1. ScY4Sb5 [I4/m, #87], (100)-oriented surface, thickness t = 4.8 Å: DFT (PBEsol) CBM depth below vacuum 4.10 eV
2. GaMo3Se3 [P6_3/m, #176], Al-for-Ga substitution, on 1 of 4 sublattice sites: DFT (PBEsol) energy of substitution 0.55 eV
3. GaInO3 II, Fe-for-In substitution, on 1 of 6 sublattice sites: DFT (PBEsol) (remark: doubtful: two programs disagree under PBEsol) calculated largest eigenvalue gap in the neighborhood of the Fermi level 0.635 eV, calculated energy of the lowest unoccupied state relative to the highest occupied state 0.635 eV; vs measured: undoped GaInO3 (β-Ga2O3 type, C2/m): band gap = 3.3 eV (approximate)
4. NiDySb2 [P4/nmm, #129], (100)-oriented surface, thickness t = 4.3 Å: DFT (PBEsol) γ_surf 0.92 J/m²
5. GaNi14V [P4/mmm, #123], neutral Ni vacancy defect (site 3 of 5), supercell size: 32 atoms: N12 N(E) within ~0.4 eV of E_F 1.465 states/eV per atom, DOS spin polarization near E_F -27.34 %, M_tot per cell 7.505 μ_B, maximum spin magnetic moment on a single atom 0.564 μ_B
6. Pd3Te2 [Ibam, #72]: DFT (r2SCAN) N(E) within ~0.2 eV of E_F 0.567 states/eV per atom
7. ZnNiPd2Sc4 [R-3m, #166], (11-20)-oriented surface, thickness t = 9.2 Å: DFT (PBEsol) N(E) within ~0.2 eV of E_F 0.892 states/eV per atom
8. YSeO3F [P2_1/c, #14], P-for-O substitution (3-fold site), on 1 of 12 sublattice sites: DFT (r2SCAN) (remark: doubtful: the result may have an error that comes from the set-up or the analysis) maximum spin magnetic moment on a single atom 0.418 μ_B
9. Al7Co5Pt2 [P2/m, #10]: DFT-LDA (remark: doubtful: it includes the strain energy of another functional's geometry) formation enthalpy -0.72 eV per atom
10. Y3N2 [R-3m], (11-20) surface, 5.2 Å film: HSE03 calculated bandgap 0.00 eV
11. Ni4PdV [F-43m, #216], Zn-for-Pd substitution, on 1 of 4 sublattice sites: DFT (r2SCAN) N(E) within ~0.4 eV of E_F 0.969 states/eV per atom
12. La2Rh3Ge [R-3m], neutral La vacancy, 24-atom cell: DFT (r2SCAN) N(E) within ~0.4 eV of E_F 0.492 states/eV per atom
13. Zr6RhSn [Pm-3], Cu substituting for Rh, 1 in 4: hybrid DFT (HSE06) (remark: doubtful: it includes the strain energy of another functional's geometry) energy of substitution 1.48 eV
14. GaCuTa4 [I422, #97], Co-for-Cu substitution, on 1 of 4 sublattice sites: DFT (r2SCAN) N(E) within ~0.4 eV of E_F 0.707 states/eV per atom
15. Rh2FeGe [I4/mmm, #139]: MACE-MPA-0 (machine-learned potential) compression modulus 205 GPa
16. Ta2GaC MAX phase [P63/mmc], Cl substituting for C, 1 in 8: DFT (PBEsol) N(E) within ~0.4 eV of E_F 0.376 states/eV per atom
17. In3HfSc2 [P4/mmm, #123]: r2SCAN-L N(E) within ~0.2 eV of E_F 0.921 states/eV per atom
18. YInCu2Sn2S6 [C2]: optB88-vdW hole conductivity effective mass (directional harmonic mean) 0.965 m0
19. Sn3InAl2Ir4 [Pm, #6]: OFR2 calculated bandgap 0.00 eV
20. Zr3N [R-3c], neutral Zr vacancy, 32-atom cell: r2SCAN+rVV10 N(E) within ~0.4 eV of E_F 0.773 states/eV per atom
21. cristobalite-like GeSe2 [I-42d, #122], Ta-for-Ge substitution, on 1 of 10 sublattice sites: EV93 M_tot per cell 0.994 μ_B, maximum spin magnetic moment on a single atom 0.488 μ_B
22. Ta4SrO11 [P6_322, #182], vanadium-for-Ta substitution (site 2 of 2), on 1 of 8 sublattice sites: sX-LDA calculated largest eigenvalue gap in the neighborhood of the Fermi level 3.716 eV, calculated energy of the lowest unoccupied state relative to the highest occupied state 3.716 eV
23. PdScP [P31m, #157], neutral P vacancy defect (next to 6 Pd and 3 Sc), supercell size: 27 atoms: hybrid DFT (HSE06) N(E) within ~0.4 eV of E_F 0.160 states/eV per atom
24. SnTaHf2S8 [P3m1, #156]: HSE06+D3(BJ) N(E) within ~0.4 eV of E_F 0.154 states/eV per atom
25. Rb3BAs2 [C2/c, #15], (110)-oriented surface, thickness t = 19.5 Å: PBEsol+D3 CBM depth below vacuum 1.11 eV
26. Cu2GeSe3 [Cmc2_1, #36], (100)-oriented surface, thickness t = 5.8 Å: hybrid DFT (HSE06) calculated smallest valence-to-conduction band gap at the same k-point 2.010 eV; vs measured: bulk Cu2GeSe3 (Imm2): band gap = 0.8 eV (thermal gap)
27. In2Mg4N [I4_1/amd, #141], (110)-oriented surface, thickness t = 4.6 Å: DFT-LDA (remark: doubtful: it includes the strain energy of another functional's geometry) γ_surf 1.01 J/m²
28. La2PTe [Pmmn, #59]: PET-OMAD-S (machine-learned potential) formation enthalpy -1.48 eV per atom
29. In2Ni9Sb [P4/mmm, #123], neutral In-on-Ni antisite (site 4 of 4), supercell size: 48 atoms: DFT (PBEsol) N(E) within ~0.4 eV of E_F 0.918 states/eV per atom, M_tot per cell 0.000 μ_B, maximum spin magnetic moment on a single atom 0.000 μ_B
30. V2HgZnO7 [C2, #5]: DFT (r2SCAN) median energy of optical transitions 5.938 eV, excess enthalpy over a mechanical mixture of C2/m Zn2V2O7 and C2/m Hg2V2O7 -4.332 meV/atom
31. Sc8InS4 [I4/m], (101) surface, 10.3 Å film: BLYP E_vac − E_F 2.31 eV
32. Ni7Co2Fe3 [Pmmm, #47]: DFT (r2SCAN) (remark: doubtful: it includes the strain energy of another functional's geometry) formation enthalpy -0.11 eV per atom